Calculated properties

compound & symmetry & theory & remark & enthalpy of mixing ΔH$_{mix}$ from the Immm end members Rb$_{2}$MgClBr$_{3}$ and Rb$_{2}$MgIBr$_{3}$ [meV/atom] \\
\hline
ordered Rb$_{2}$MgI$_{0.5}$Cl$_{0.5}$Br$_{3}$ & C2/m, #12 & LC-ωPBE & doubtful: it includes the strain energy of another functional's geometry & 0.423 \\